Computed values

indium monotelluride (P-6m2), ε_biax = -1.5% in the (0001) plane by PET-OMat-S+D3(BJ) (machine-learned potential) -> energy relative to the unstrained structure 2.920 meV per atom, direction-averaged in-plane stress σip (positive for tension) -0.920 GPa
nickel disilicide (I4/mmm) by DFT-LDA -> average DOS within approximately ±0.2 eV of the Fermi level 0.517 states/eV per atom, avg. Fermi velocity vF 6.409 10⁵ m/s, energy relative to the fluorite phase 404.6 meV per atom